Calculated properties

Crystal	Symmetry	System	Theory	Remark	Result
tetragonal YMg2Ge2	I4/mmm, tetragonal	-	LDA (VWN)	-	near-Fermi-level density of states (DOS, window half-width ≈ 0.4 eV) 0.414 states/eV per atom
tetragonal ordered MnAl0.5In0.25Ga0.25	P4/mmm, tetragonal	superlattice with a 1 + 1 repeat	HSE	-	near-Fermi-level density of states (DOS, window half-width ≈ 0.4 eV) 0.394 states/eV per atom; spin polarization ratio near the Fermi energy -46.71 %; maximum local spin moment 3.646 Bohr magnetons
tetragonal GaInZrTa	P4mm, tetragonal	-	DFT-LDA	-	near-Fermi-level density of states (DOS, window half-width ≈ 0.4 eV) 0.515 states/eV per atom
tetragonal Sn3Te	P4/mmm, tetragonal	-	r²SCAN	doubtful	near-Fermi-level density of states (DOS, window half-width ≈ 0.4 eV) 0.431 states/eV per atom
orthorhombic InCuYTbC	Pmmm, orthorhombic	superlattice with a 3 + 3 repeat	HSE	-	near-Fermi-level density of states (DOS, window half-width ≈ 0.4 eV) 0.508 states/eV per atom; spin polarization ratio near the Fermi energy 1.22 %; maximum local spin moment 6.032 Bohr magnetons
triclinic Pb2AuPdY4	P-1, triclinic	superlattice with a 2 + 2 repeat	OFR2	-	near-Fermi-level density of states (DOS, window half-width ≈ 0.4 eV) 0.652 states/eV per atom
trigonal InScTe2	P-3m1, trigonal	superlattice with a 1 + 1 repeat	GGA-PBEsol	-	near-Fermi-level density of states (DOS, window half-width ≈ 0.4 eV) 0.202 states/eV per atom
TaRh	Pmma	-	AM05	-	near-Fermi-level density of states (DOS, window half-width ≈ 0.4 eV) 0.912 states/eV per atom
CaNi2GeSi	P4/nmm	-	GGA-PBEsol	-	near-Fermi-level density of states (DOS, window half-width ≈ 0.4 eV) 0.567 states/eV per atom
monoclinic VHf4	C2/m, monoclinic	-	HSE	-	near-Fermi-level density of states (DOS, window half-width ≈ 0.4 eV) 0.548 states/eV per atom; spin polarization ratio near the Fermi energy -13.37 %; maximum local spin moment 2.364 Bohr magnetons
rhombohedral Ni3CuRhTa	R3m, rhombohedral	-	r²SCAN	-	near-Fermi-level density of states (DOS, window half-width ≈ 0.4 eV) 0.907 states/eV per atom
triclinic Fe2YLaC4	P1, triclinic	superlattice with a 1 + 1 repeat	HSE	-	near-Fermi-level density of states (DOS, window half-width ≈ 0.4 eV) 0.224 states/eV per atom; spin polarization ratio near the Fermi energy -20.88 %; maximum local spin moment 2.001 Bohr magnetons
trigonal Ru3AsP	P-3m1, trigonal	superlattice with a 2 + 2 repeat	r²SCAN	-	near-Fermi-level density of states (DOS, window half-width ≈ 0.4 eV) 0.625 states/eV per atom
NbVC2	Pmmn	2 + 2 superlattice	r²SCAN	-	near-Fermi-level density of states (DOS, window half-width ≈ 0.4 eV) 0.468 states/eV per atom
orthorhombic Ni5Cu5Mn2	Pmm2, orthorhombic	superlattice with a 1 + 1 repeat	r2SCAN+rVV10	not the ground state	near-Fermi-level density of states (DOS, window half-width ≈ 0.4 eV) 0.666 states/eV per atom; spin polarization ratio near the Fermi energy -43.98 %; maximum local spin moment 3.866 Bohr magnetons
trigonal Ni6PtPdCo4	P3m1, trigonal	superlattice with a 1 + 1 repeat	r²SCAN	-	near-Fermi-level density of states (DOS, window half-width ≈ 0.4 eV) 1.064 states/eV per atom; spin polarization ratio near the Fermi energy -74.25 %; maximum local spin moment 2.098 Bohr magnetons